Zr4CuPdAs6 (space group I-42m)
functional: PET-OMat-S (machine-learned potential)
transverse acoustic velocity v_T in polycrystalline form: 2.094 km s⁻¹
elastic Debye temperature θ_D: 263.7 K